First-principles data

pair of neutral Ca and Co atoms in vacuum, lowest electronic state found, relative to the separate atoms by scalar-relativistic PBE0 (remark: not checked against measurements) → pair interaction energy at an interatomic distance of 1.1 Å 35.29 eV, pair interaction energy at an interatomic distance of 1.2 Å 20.83 eV, pair interaction energy at an interatomic distance of 1.3 Å 11.99 eV, pair interaction energy at an interatomic distance of 1.4 Å 6.815 eV, pair interaction energy at an interatomic distance of 1.5 Å 3.966 eV, pair interaction energy at an interatomic distance of 1.6 Å 2.511 eV
pair of neutral Cr and Sb atoms in vacuum, lowest electronic state found, relative to the separate atoms by scalar-relativistic MP2 (remark: not checked against measurements) → pair interaction energy at an interatomic distance of 1.6 Å 13.74 eV, pair interaction energy at an interatomic distance of 1.8 Å 5.180 eV, pair interaction energy at an interatomic distance of 2 Å 1.218 eV, pair interaction energy at an interatomic distance of 2.2 Å -0.483 eV, pair interaction energy at an interatomic distance of 2.4 Å -1.115 eV
pair of neutral Co and Hf atoms in vacuum, lowest electronic state found, relative to the separate atoms by scalar-relativistic Hartree-Fock (remark: not checked against measurements) → pair interaction energy at an interatomic distance of 0.7 Å 682.5 eV, pair interaction energy at an interatomic distance of 0.8 Å 377.5 eV, pair interaction energy at an interatomic distance of 0.9 Å 216.4 eV
pair of neutral Ga and Pt atoms in vacuum, lowest electronic state found, relative to the separate atoms by scalar-relativistic ωB97M-V (remark: not checked against measurements; lacks spin-orbit coupling, which matters here) → pair interaction energy at an interatomic distance of 1.6 Å 7.742 eV, pair interaction energy at an interatomic distance of 1.8 Å 0.193 eV, pair interaction energy at an interatomic distance of 2 Å -2.551 eV
pair of neutral Fe and Sr atoms in vacuum, lowest electronic state found, relative to the separate atoms by scalar-relativistic CCSD(T) (remark: not checked against measurements) → pair interaction energy at an interatomic distance of 2.2 Å 1.327 eV, pair interaction energy at an interatomic distance of 2.4 Å 0.742 eV
an isolated pair of neutral Na and Rh atoms, lowest electronic state found, relative to the separate atoms by scalar-relativistic MP2 (remark: not checked against measurements) → pair interaction energy at an interatomic distance of 0.7 Å 320.2 eV, pair interaction energy at an interatomic distance of 0.8 Å 199.1 eV, pair interaction energy at an interatomic distance of 0.9 Å 127.1 eV, pair interaction energy at an interatomic distance of 1 Å 80.73 eV, pair interaction energy at an interatomic distance of 1.1 Å 50.69 eV, pair interaction energy at an interatomic distance of 1.2 Å 31.56 eV
pair of neutral Cu and Ga atoms in vacuum, lowest electronic state found, relative to the separate atoms by scalar-relativistic PBE0 (remark: not checked against measurements) → pair interaction energy at an interatomic distance of 1.2 Å 35.93 eV, pair interaction energy at an interatomic distance of 1.3 Å 21.98 eV, pair interaction energy at an interatomic distance of 1.4 Å 13.35 eV, pair interaction energy at an interatomic distance of 1.5 Å 7.694 eV, pair interaction energy at an interatomic distance of 1.6 Å 4.056 eV, pair interaction energy at an interatomic distance of 1.8 Å 0.179 eV
isolated neutral Be–Be diatomic system, lowest electronic state found, relative to the separate atoms by scalar-relativistic LDA (remark: not checked against measurements) → pair interaction energy at an interatomic distance of 0.25 Å 327.1 eV, pair interaction energy at an interatomic distance of 0.3 Å 226.9 eV, pair interaction energy at an interatomic distance of 0.35 Å 161.4 eV, pair interaction energy at an interatomic distance of 0.4 Å 117.5 eV, pair interaction energy at an interatomic distance of 0.45 Å 87.41 eV, pair interaction energy at an interatomic distance of 0.5 Å 66.56 eV
isolated neutral Sr–Sr diatomic system, lowest electronic state found, relative to the separate atoms by scalar-relativistic Hartree-Fock (remark: not checked against measurements) → pair interaction energy at an interatomic distance of 0.3 Å 9139.8 eV, pair interaction energy at an interatomic distance of 0.35 Å 6110.7 eV, pair interaction energy at an interatomic distance of 0.4 Å 4263.5 eV, pair interaction energy at an interatomic distance of 0.45 Å 3113.8 eV, pair interaction energy at an interatomic distance of 0.5 Å 2275.7 eV, pair interaction energy at an interatomic distance of 0.6 Å 1229.7 eV
pair of neutral C and As atoms in vacuum, lowest electronic state found, relative to the separate atoms by scalar-relativistic ωB97M-V (remark: not checked against measurements) → pair interaction energy at an interatomic distance of 1.5 Å -3.431 eV
pair of neutral Ne and Xe atoms in vacuum, lowest electronic state found, relative to the separate atoms by scalar-relativistic r2SCAN (remark: this method missed its lab check on noble gases' repulsion below 80 eV) → pair interaction energy at an interatomic distance of 0.5 Å 1050.1 eV, pair interaction energy at an interatomic distance of 0.6 Å 613.1 eV, pair interaction energy at an interatomic distance of 0.7 Å 383.5 eV, pair interaction energy at an interatomic distance of 0.8 Å 241.4 eV, pair interaction energy at an interatomic distance of 0.9 Å 151.0 eV, pair interaction energy at an interatomic distance of 1 Å 95.72 eV
pair of neutral S and Mn atoms in vacuum, lowest electronic state found, relative to the separate atoms by scalar-relativistic r2SCAN (remark: not checked against measurements) → pair interaction energy at an interatomic distance of 1.8 Å -2.987 eV
isolated neutral Cd–Cd diatomic system, lowest electronic state found, relative to the separate atoms by scalar-relativistic Hartree-Fock (remark: not checked against measurements) → pair interaction energy at an interatomic distance of 0.8 Å 649.9 eV, pair interaction energy at an interatomic distance of 0.9 Å 412.0 eV, pair interaction energy at an interatomic distance of 1 Å 268.0 eV, pair interaction energy at an interatomic distance of 1.1 Å 177.6 eV, pair interaction energy at an interatomic distance of 1.2 Å 119.6 eV, pair interaction energy at an interatomic distance of 1.3 Å 79.19 eV
an isolated pair of neutral Nb and Pt atoms, lowest electronic state found, relative to the separate atoms by scalar-relativistic CCSD(T) (remark: not checked against measurements; lacks spin-orbit coupling, which matters here) → pair interaction energy at an interatomic distance of 1.1 Å 147.0 eV, pair interaction energy at an interatomic distance of 1.2 Å 89.76 eV, pair interaction energy at an interatomic distance of 1.3 Å 54.11 eV, pair interaction energy at an interatomic distance of 1.4 Å 31.44 eV, pair interaction energy at an interatomic distance of 1.5 Å 17.19 eV, pair interaction energy at an interatomic distance of 1.6 Å 8.234 eV
pair of neutral B and Cl atoms in vacuum, lowest electronic state found, relative to the separate atoms by scalar-relativistic PBE0 (remark: not checked against measurements) → pair interaction energy at an interatomic distance of 0.7 Å 101.6 eV, pair interaction energy at an interatomic distance of 0.8 Å 64.38 eV, pair interaction energy at an interatomic distance of 0.9 Å 37.95 eV, pair interaction energy at an interatomic distance of 1 Å 20.58 eV, pair interaction energy at an interatomic distance of 1.1 Å 9.648 eV, pair interaction energy at an interatomic distance of 1.2 Å 2.953 eV
pair of neutral Fe and Mo atoms in vacuum, lowest electronic state found, relative to the separate atoms by scalar-relativistic MP2 (remark: not checked against measurements) → pair interaction energy at an interatomic distance of 0.3 Å 7200.5 eV, pair interaction energy at an interatomic distance of 0.35 Å 4805.3 eV, pair interaction energy at an interatomic distance of 0.4 Å 3348.6 eV, pair interaction energy at an interatomic distance of 0.45 Å 2394.0 eV, pair interaction energy at an interatomic distance of 0.5 Å 1749.3 eV, pair interaction energy at an interatomic distance of 0.6 Å 979.3 eV
an isolated pair of neutral Ti and Se atoms, lowest electronic state found, relative to the separate atoms by scalar-relativistic CCSD(T) (remark: not checked against measurements; less sure, as one determinant describes the pair poorly) → pair interaction energy at an interatomic distance of 1.1 Å 73.14 eV
pair of neutral K and Ba atoms in vacuum, lowest electronic state found, relative to the separate atoms by scalar-relativistic LDA (remark: not checked against measurements) → pair interaction energy at an interatomic distance of 1.2 Å 89.72 eV, pair interaction energy at an interatomic distance of 1.3 Å 63.88 eV, pair interaction energy at an interatomic distance of 1.4 Å 45.98 eV, pair interaction energy at an interatomic distance of 1.5 Å 33.02 eV, pair interaction energy at an interatomic distance of 1.6 Å 23.98 eV, pair interaction energy at an interatomic distance of 1.8 Å 12.87 eV
pair of neutral Fe and Sn atoms in vacuum, lowest electronic state found, relative to the separate atoms by scalar-relativistic CCSD(T) (remark: not checked against measurements; less sure, as one determinant describes the pair poorly) → pair interaction energy at an interatomic distance of 0.9 Å 244.7 eV, pair interaction energy at an interatomic distance of 1.2 Å 67.03 eV, pair interaction energy at an interatomic distance of 1.3 Å 43.19 eV, pair interaction energy at an interatomic distance of 1.5 Å 17.99 eV, pair interaction energy at an interatomic distance of 1.8 Å 3.841 eV
pair of neutral Se and Xe atoms in vacuum, lowest electronic state found, relative to the separate atoms by scalar-relativistic CCSD(T) (remark: not checked against measurements) → pair interaction energy at an interatomic distance of 1.4 Å 49.10 eV, pair interaction energy at an interatomic distance of 1.5 Å 33.38 eV, pair interaction energy at an interatomic distance of 1.6 Å 22.50 eV, pair interaction energy at an interatomic distance of 1.8 Å 9.971 eV, pair interaction energy at an interatomic distance of 2 Å 4.310 eV, pair interaction energy at an interatomic distance of 2.2 Å 1.913 eV
an isolated pair of neutral Ar and Zr atoms, lowest electronic state found, relative to the separate atoms by scalar-relativistic LDA (remark: not checked against measurements) → pair interaction energy at an interatomic distance of 2 Å 2.045 eV, pair interaction energy at an interatomic distance of 2.2 Å 0.675 eV, pair interaction energy at an interatomic distance of 2.4 Å 0.131 eV, pair interaction energy at an interatomic distance of 2.6 Å -0.068 eV, pair interaction energy at an interatomic distance of 2.8 Å -0.111 eV, pair interaction energy at an interatomic distance of 3 Å -0.098 eV
pair of neutral Zn and Mo atoms in vacuum, lowest electronic state found, relative to the separate atoms by scalar-relativistic MP2 (remark: not checked against measurements) → pair interaction energy at an interatomic distance of 2.2 Å 0.570 eV, pair interaction energy at an interatomic distance of 2.4 Å -0.067 eV, pair interaction energy at an interatomic distance of 2.6 Å -0.286 eV
pair of neutral H and He atoms in vacuum, lowest electronic state found, relative to the separate atoms by scalar-relativistic PBE0 (remark: not checked against measurements) → pair interaction energy at an interatomic distance of 1.2 Å 1.068 eV, pair interaction energy at an interatomic distance of 1.3 Å 0.800 eV, pair interaction energy at an interatomic distance of 1.4 Å 0.597 eV, pair interaction energy at an interatomic distance of 1.5 Å 0.443 eV, pair interaction energy at an interatomic distance of 1.6 Å 0.327 eV, pair interaction energy at an interatomic distance of 1.8 Å 0.175 eV
isolated neutral Al–Al diatomic system, lowest electronic state found, relative to the separate atoms by scalar-relativistic r2SCAN (remark: not checked against measurements) → pair interaction energy at an interatomic distance of 0.35 Å 1117.2 eV, pair interaction energy at an interatomic distance of 0.4 Å 816.4 eV, pair interaction energy at an interatomic distance of 0.45 Å 623.9 eV, pair interaction energy at an interatomic distance of 0.5 Å 494.4 eV, pair interaction energy at an interatomic distance of 0.6 Å 291.3 eV, pair interaction energy at an interatomic distance of 0.7 Å 171.0 eV
an isolated pair of neutral Ne and Cu atoms, lowest electronic state found, relative to the separate atoms by scalar-relativistic CCSD(T) (remark: not checked against measurements) → pair interaction energy at an interatomic distance of 0.45 Å 772.6 eV, pair interaction energy at an interatomic distance of 0.5 Å 560.6 eV, pair interaction energy at an interatomic distance of 0.6 Å 315.6 eV, pair interaction energy at an interatomic distance of 0.7 Å 190.0 eV, pair interaction energy at an interatomic distance of 0.8 Å 118.2 eV, pair interaction energy at an interatomic distance of 0.9 Å 72.76 eV
pair of neutral Ca and Hg atoms in vacuum, lowest electronic state found, relative to the separate atoms by scalar-relativistic r2SCAN (remark: not checked against measurements) → pair interaction energy at an interatomic distance of 1.3 Å 50.91 eV, pair interaction energy at an interatomic distance of 1.4 Å 35.05 eV, pair interaction energy at an interatomic distance of 1.5 Å 24.50 eV, pair interaction energy at an interatomic distance of 1.6 Å 17.39 eV, pair interaction energy at an interatomic distance of 1.8 Å 8.958 eV, pair interaction energy at an interatomic distance of 2 Å 4.652 eV
pair of neutral B and Zr atoms in vacuum, lowest electronic state found, relative to the separate atoms by scalar-relativistic Hartree-Fock (remark: not checked against measurements) → pair interaction energy at an interatomic distance of 1.5 Å 3.332 eV, pair interaction energy at an interatomic distance of 1.6 Å 1.961 eV, pair interaction energy at an interatomic distance of 1.8 Å -0.365 eV
an isolated pair of neutral B and Mn atoms, lowest electronic state found, relative to the separate atoms by scalar-relativistic ωB97M-V (remark: not checked against measurements) → pair interaction energy at an interatomic distance of 0.8 Å 51.83 eV, pair interaction energy at an interatomic distance of 0.9 Å 29.86 eV, pair interaction energy at an interatomic distance of 1 Å 16.87 eV, pair interaction energy at an interatomic distance of 1.1 Å 9.370 eV, pair interaction energy at an interatomic distance of 1.2 Å 4.983 eV, pair interaction energy at an interatomic distance of 1.3 Å 2.432 eV
pair of neutral C and Re atoms in vacuum, lowest electronic state found, relative to the separate atoms by scalar-relativistic LDA (remark: not checked against measurements; lacks spin-orbit coupling, which matters here) → pair interaction energy at an interatomic distance of 1.4 Å -4.535 eV, pair interaction energy at an interatomic distance of 1.5 Å -6.592 eV
an isolated pair of neutral Mg and W atoms, lowest electronic state found, relative to the separate atoms by scalar-relativistic r2SCAN (remark: not checked against measurements; lacks spin-orbit coupling, which matters here) → pair interaction energy at an interatomic distance of 1.5 Å 15.12 eV, pair interaction energy at an interatomic distance of 1.6 Å 10.95 eV, pair interaction energy at an interatomic distance of 1.8 Å 5.519 eV, pair interaction energy at an interatomic distance of 2 Å 2.301 eV, pair interaction energy at an interatomic distance of 2.2 Å 0.551 eV, pair interaction energy at an interatomic distance of 2.4 Å -0.335 eV
pair of neutral Ar and Se atoms in vacuum, lowest electronic state found, relative to the separate atoms by scalar-relativistic PBE0 (remark: not checked against measurements) → pair interaction energy at an interatomic distance of 1.8 Å 4.126 eV, pair interaction energy at an interatomic distance of 2 Å 2.147 eV, pair interaction energy at an interatomic distance of 2.2 Å 1.443 eV, pair interaction energy at an interatomic distance of 2.4 Å 1.022 eV, pair interaction energy at an interatomic distance of 2.6 Å 0.512 eV, pair interaction energy at an interatomic distance of 2.8 Å 0.249 eV
pair of neutral F and Ne atoms in vacuum, lowest electronic state found, relative to the separate atoms by scalar-relativistic r2SCAN (remark: not checked against measurements) → pair interaction energy at an interatomic distance of 2.2 Å 0.012 eV, pair interaction energy at an interatomic distance of 2.4 Å -0.015 eV